Computed values

r²SCAN+rVV10 run on silicon (100)-(2×1) with a single hydrogen on each dimer atom, etch step (*Ge)(*Si)(*SiH)SiF + HF(g) + H2O(g) → (*Ge)(*SiH)SiF2 + *SiH + H2O(g) (HF breaking the Si-Si back bond, with H2O as the proton's relay; Ge in place of one of the site's Si neighbours), 1.18 nm² cell (remark: the saddle covers only a later part of the step) finished: ZPE(TS) − ZPE(adsorbed state) = -0.07 eV, ZPE(TS) − ZPE(separated reactants) = 0.10 eV
r²SCAN+rVV10 run on (101) surface of α-cristobalite SiO2 with 4.9 Q³ silanols per nm², reaction O-InMe2* + H → O-InMe(CH2)* + H2 (hydrogen abstraction by a radical; following O-H* + InMe3 → O-InMe2* + CH4; the grafted In is bonded to one O and one OH of the surface), 1.63 nm² cell finished: change in zero-point energy from the adsorbed initial state to the transition state = -0.07 eV, ΔZPE‡ relative to the separated reactants = -0.07 eV, ZPE(separated products) − ZPE(separated reactants) = -0.10 eV
r²SCAN+rVV10 run on (2×1) phase of Cl-covered Si(001), reaction GeH4(g) + Cl* → GeH3* + HCl(g) (exchange with a surface group; the two bonds swap partners) at a surface Ge atom next to Ge, 2.36 nm² cell finished: change in activation energy on including ZPE, with the adsorbed state as the initial state = -0.05 eV, zero-point correction to E_TS, with the separated reactants as the zero of energy = -0.03 eV, ZPE contribution to the adsorption energy of the precursor state before reaction = 0.02 eV, change in zero-point energy from the separated reactants to the separated products = -0.01 eV
r²SCAN+rVV10 run on otherwise Cl-saturated Ge(001)(2×1), reaction Cl* + H* → HCl(g) (recombinative desorption) at the two atoms of one dimer (Ge-Cl and Ge-H), 2.56 nm² cell finished: ZPE correction to E_a = -0.08 eV, change in zero-point energy on reaction to the separated products = -0.06 eV